Calculated properties

alpha-quartz SiO2(10-10) carrying 7.6 vicinal silanols per square nanometre, band of the bend of OH bonded to Si (mixed with the Si-O stretch of OH bonded to Si; the higher in wavenumber of 2 such; one mode per cell) at the reacting site after the step O-H* + HfCl4 → O-HfCl3* + HCl, in-plane cell area of 1.3 nm²
functional: r2SCAN+rVV10
remark: not checked against measurements; the product may have lower forms
absolute IR intensity A per cell (E-field perpendicular to the surface): 6.6 km/mol

β-Si3N4(0001) with surface densities of 6.0 nm⁻² for NH2 and 6.0 nm⁻² for NH, band of the wag of NH2 bonded to Hf and Si (mixed with the twist of NH2 bonded to Hf and Si; the highest in wavenumber of 3 such; one mode per cell) at the reacting site before the step N-HfCl3* + N2H4 → N-HfCl2(NHNH2)* + HCl (earlier: HfCl4 binds at N-H and loses Cl as HCl), in-plane cell area of 1.5 nm²
functional: r2SCAN+rVV10
remark: not checked against measurements
absolute IR intensity A per cell (E-field perpendicular to the surface): 34 km/mol

H-terminated Si(100)-(2×1) (one H per dimer atom), band of the symmetric C-H stretch of CH3 bonded to N (one mode per cell) at the reacting site after the step Si-H* + Hf(NEtMe)4 → Si-NEtMe* + HfH(NEtMe)3, in-plane cell area of 1.2 nm²
functional: r2SCAN+rVV10
remark: not checked against measurements; the product may have lower forms
absolute IR intensity A per cell (E-field perpendicular to the surface): 19 km/mol